Calculated properties

## HfCl4 adsorbed on GaAs(100)-(2×2), ending in As-S pairs, not dissociated, surface concentration 0.78E14 cm-2
rev-vdW-DF2//r2SCAN+rVV10 results
remark: not checked against measurements
ΔE_ads (negative means binding): -0.79 eV

## MoOCl4 adsorbed on α-quartz SiO2(0001) with 9.7 geminal silanols per nm², coverage 0.70 per nm², intact
ωB97M-V//r2SCAN+rVV10 results
remark: the same calculation in r2SCAN+rVV10 missed its lab check
ΔE_ads (negative means binding): -0.84 eV

## Ti(NMe2)4 adsorbed on a free monolayer of MoS2, with one top S in 16 missing, not dissociated, surface concentration 0.72E14 cm-2
rev-vdW-DF2//r2SCAN+rVV10 results
remark: not checked against measurements; the gap nearly closes, so it's sensitive to the cell and method
ΔE_ads (negative means binding): -0.73 eV

## hexafluoroacetylacetone (enol) adsorbed on W(110), with half a layer of O in threefold hollows (2×1), not dissociated, surface concentration 0.88E14 cm-2
rev-vdW-DF2 results
remark: not checked against measurements
ΔE_ads (negative means binding): -1.16 eV